First-principles data

## reaction (MeCp)* → cyclo[C(CH2)CHCHCHCH]* + H* on Ru(0001)
RPBE//rev-vdW-DF2 results
remark: not checked against measurements
ΔE$_{rxn}$ (species adsorbed separately): -0.42 eV